DFT results

crystal & system & theory & remark & thermodynamic transition level ε(0/-1) relative to the valence band maximum of amorphous Si$_3$N$_4$ [eV] \\
\hline
N on O's site near the interface of SiO2 on Si3N4 & 5.2 Å into the amorphous SiO2 from interface 2, at a site bonded to 2 Si & TASK & one site in one model; not converged with the cell's size; the same calculation in HSE06 missed its lab check & 0.07 \\